Calculated properties

formula	case	theory	remark	result
reaction Ru(EtCp)(dmpd)* + H* → Ru(dmpd)* + EtCpH* on Ru(10-15)	EtCpH: 1-ethylcyclopentadiene, dmpd: 2,4-dimethylpentadienyl	optB88-vdW//rev-vdW-DF2	the same calculation in rev-vdW-DF2 missed its lab check; the path may rise further; the barrier may be far too high, as the path may not begin at the reactant's lowest pose; only an estimate, as no saddle converged	E$_{act}$ vs. separately adsorbed reactants 1.83 eV
aqueous cleavage of the Sn-O bond of Sn(OH)3-OZn(OH)(H2O)2 (a cluster model of an oxide of In, Ga, Zn or Sn, such as IGZO or ITO) by HF	microsolvated by 3 extra waters, 1 mol/L etchant, metal binds the entering ligand first	r2SCAN-D4/SMD//B3LYP-D4	this method missed its lab check; includes the metal's uptake of water; the metal may hold too few waters; forms with a further bridge, which can be much lower, were left out	G$_{rel}$ of the reactant complex (RC) at 25 °C, with the infinitely separated reactants set to zero -119.6 kJ mol⁻¹; free energy of the Sn–F bond-forming transition state TS1 relative to the isolated reactants at 25 °C -74.6 kJ mol⁻¹; G$_{rel}$ of the 1st intermediate (intact bond, new metal-bound group other than H2O, T = 25 °C, referenced to separated reactants) -142.0 kJ mol⁻¹; ΔG(separated reactants → TS2) at 25 °C with 2 H transfers in TS2 -89.6 kJ mol⁻¹; Gibbs energy of the 2nd intermediate with respect to the infinitely separated reactants at 25 °C (bond retained, new group other than water coordinated to the metal) -89.5 kJ mol⁻¹; ΔG(separated reactants → Sn-O cleavage TS3) at 25 °C -79.2 kJ mol⁻¹
gas-phase ion-pair formation e⁻ + GeMe3(NHtBu) → GeMe3⁻ + NHtBu⁺ (rearranged) + e⁻	-	r2SCAN-D4//ωB97X-D3(BJ)	not checked against measurements	0 K thermochemical threshold energy 7.15 eV
Si-I	Sn substitutional (Sn$_{\mathrm{Si}}$), charge-neutral	r2SCAN	-	separation between the tin atom and each of its 4 nearest silicon atoms 2.53 Å; Sn–Si bond-stretching force constant (4 nearest Si neighbours) 8.0 eV/Å²
regular Si-N bond near the interface of nitrided SiO2 on Si(001)	1.5 Å into the amorphous SiO2 from interface 1, total charge 0, reaction: Si-N + H2 → Si-H + H-N	HISS	one path at one site in one model; may include a change elsewhere in the stack; the reactants have a lower arrangement; not checked against measurements	E$_a$ (forward) 2.15 eV; energy of the final state relative to the initial state 0.00 eV
BCl$_3$ adsorbed on the Mo (110) facet	-	detailed balance with unit sticking on RPBE//rev-vdW-DF2	the same calculation in rev-vdW-DF2 missed its lab check on binding energies	log10 of the desorption rate constant in s⁻¹ at 200 °C 6.9; log10 of the desorption rate constant in s⁻¹ at 300 °C 8.5; log10 of the desorption rate constant in s⁻¹ at 400 °C 9.6
an O vacancy near the interface of GeO2 on Ge(001)	2.5 Å into the amorphous GeO2 from interface 2, at a site bonded to 2 Ge	HISS	one site in one model; not converged with the cell's size; the same calculation in HSE06 missed its lab check	effective correlation energy U_eff at charge state +1 0.14 eV; effective correlation energy U_eff at charge state 0 1.99 eV
Ti(N(CH3)2)2(NH) adsorbed on N/Ti-terminated TiN(100)	-	optB88-vdW//rev-vdW-DF2	the same calculation in rev-vdW-DF2 missed its lab check	energy of formation from Ti(s), CH$_4$(g), NH$_3$(g) and H$_2$(g) -0.08 eV
SiF$_2$(ads) → SiF(ads) + F(ads) on CoSi(100) with mixed Co/Si termination	-	rev-vdW-DF2	not checked against measurements	ΔE$_{rxn}$ (species adsorbed separately) 0.56 eV
amorphous SiO2 with 4.1 OH per nm²	reaction O-[C6H15Si]* + MoCl5 → O-MoCl4* + [C6H15Si]Cl at a full inhibitor layer of butyl(dimethylamino)dimethylsilane (bound by SiMe2(nBu)(NMe2) + H* → SiC6H15* + C2H7N; 2.1 per nm²), 1.45 nm² cell	optB88-vdW//r2SCAN+rVV10	not checked against measurements; one patch of a glass that a learned potential made; the separated products may be too high; the slab has a lower form	energy of the separated products relative to the separated reactants 0.61 eV
C dangling bond (three Si back bonds) near the interface of SiO$_2$ with the polar faces of 4H-SiC	0.8 Å into the 4H-SiC from interface 2, the C face, (000-1), of 4H-SiC against SiO2, total charge 0, reaction: C• + H2O → C-OH + H	r2SCAN+rVV10	one path at one site in one model; the released atom ends up bonded, not free; an end point may not be fully relaxed; the path dips below its start; not checked against measurements	relative energy of the initial state (zero: separated neutral dangling bond and H$_2$O gas molecule) -0.51 eV
dissociation of adsorbed SiH$_3$CH$_3$ to adsorbed CH$_3$ and SiH$_3$ on Sc/Si-terminated ScSi(010) (c < a < b setting)	-	harmonic transition-state theory on rev-vdW-DF2	this method missed its lab check on barriers; the program warned about an electronic state	log₁₀(k_−1/s⁻¹), reverse step, per site with θ = 1 for each reacting adsorbate, T = 300 °C 7.6